DFT results

TM predicts that RhCo3Ag3Cu (space group P-4m2, #115) (biaxially strained by -2.25% in the (110) plane) has a density of states within about 0.2 eV of the Fermi level of 0.866 states/eV per atom, a spin polarisation near the Fermi level of -64.80 % and a largest spin moment on one atom of 1.901 μB. N12 predicts that platinum dinitride (space group Pa-3, #205) (biaxially strained by -1% in the (111) plane) has a volume of 9.0 Å³ per atom. N12 predicts that MgFe2Pd9 (space group I4/mmm, #139) (I4/mmm ordering, 67% unlike pairs) has a computed band gap of 0.00 eV. r2SCAN+D3(BJ) predicts that Zr4N4AtI3 (space group Fmm2, #42) has a lattice constant a of 7.518 Å, a lattice constant b of 8.208 Å, a lattice constant c of 19.09 Å, a density of 5.703 g/cm³ and a mean distance to the nearest neighbour of 2.426 Å. HSE06 gives Ta5Ti3 (space group Im-3m, #229) a formation energy of 0.13 eV per atom. r2SCAN gives 3R-WS2 (space group R3m) (+3% shear strain between [1-100] and [11-20]) (remark: doubtful) a mean electron effective mass of 0.57 electron masses. PET-OMat-S (machine-learned potential) predicts that Mn3Co4Al (space group Cmmm, #65) (Cmmm ordering, 42% unlike pairs) has a shear modulus (Hill average) of 94.52 GPa, a Young's modulus (Hill average) of 244.9 GPa, a highest zone-centre vibration of the computed cell of 358.2 cm⁻¹, an energy relative to the I4/mmm order of 3.489 meV/atom, a Poisson's ratio (Hill average) of 0.296 and a longitudinal speed of sound in a polycrystal of 6.500 km/s. SevenNet-0 (machine-learned potential) gives KLi2InF6 (space group R-3, #148) (remark: without LO-TO splitting) a highest zone-center phonon frequency of 442 cm⁻¹. r2SCAN gives CaB2S4 (space group I4/m, #87) a formation energy of -1.01 eV per atom. PBEsol predicts that Nb8Fe (space group Fmmm, #69) (external pressure of 2 GPa) has a density of states within about 0.2 eV of the Fermi level of 0.964 states/eV per atom. PBEsol+DMFT gives LaCrCl2F4 (space group I4/mmm, #139) (biaxially strained by +1% in the (001) plane) a largest lasting moment of a d shell in the paramagnet of 2.956 μB and a largest instantaneous moment of a d shell of 3.062 μB. HSE06 predicts that ZrMnO4 (space group P21/c, #14) (in the TiMnO4 lattice) has a computed band gap of 2.74 eV. PBEsol gives RbCeS2 (space group R-3m, #166) (sheared by +6.75% between the [11-20] and [0001] axes) a mean distance to the nearest neighbour of 2.896 Å, a shortest distance from S to its first shell of neighbours of 2.799 Å and a longest distance from S to its first shell of neighbours of 2.848 Å. r2SCAN predicts that Mg3Lu4Al (space group P4/mmm, #123) (in the Mg3Sc4Al lattice) has a density of states within about 0.2 eV of the Fermi level of 0.699 states/eV per atom, a shear modulus (Hill average) of 41.95 GPa, a Young's modulus (Hill average) of 105.8 GPa, an elastic constant C11 of 99.97 GPa, an elastic constant C12 of 57.74 GPa and an elastic constant C13 of 63.65 GPa. PBEsol gives inverse spinel dimagnesium titanate (space group Imma, #74) (biaxially strained by +3% in the (001) plane) an energy relative to the unstrained cell of 11.37 meV/atom and a mean in-plane stress, positive in tension of 5.661 GPa. r2SCAN predicts that PbPdPt2O6 (space group Cmmm) has a lattice constant a of 7.367 Å, a lattice constant b of 10.55 Å, a lattice constant c of 3.228 Å, a density of 10.59 g/cm³ and a mean distance to the nearest neighbour of 2.063 Å.